First-principles data

YB4 in No. 127 was studied in r2SCAN+rVV10, where its mass density equals 4.35 g/cc, its cohesion energy equals 6.58 eV/atom and its density of states at the Fermi level equals 0.099 per eV per atom. Experimentally, it has a density of 4.36 g/cm³ (tetragonal, theoretical density). Within r2SCAN+rVV10, YZr5N6 in C2/m is found to have a net spin moment of 0.00 Bohr magnetons per atom. ThSiSe in No. 139 was studied in r2SCAN+rVV10, where its bulk modulus B equals 99 GPa. Within r²SCAN, the Mo4N3 (110) surface in No. 44 is found to have an E_vac − EF of 4.55 eV. Within HSE, LiCuZrTe3 in No. 12 is found to have a calculated min. direct gap of 0.77 eV and a calculated E_gap with SO coupling of 0.55 eV. Within r2SCAN+rVV10, RbYMnTe3 in Cmcm is found to have a net spin moment of 0.00 Bohr magnetons per atom. Within LDA, ordered Hg0.8Cd0.2Se in No. 119 is found to have an atomic volume of 27.7 Å³/atom. TaNi3Pt4 in No. 139 was studied in r²SCAN, where its r.m.s. velocity on the Fermi surface equals 2.64 10⁵ m/s, its Drude plasma frequency for E ∥ a equals 3.09 eV, its ωp,b equals 3.09 eV and its Drude plasma frequency for E ∥ c equals 2.28 eV.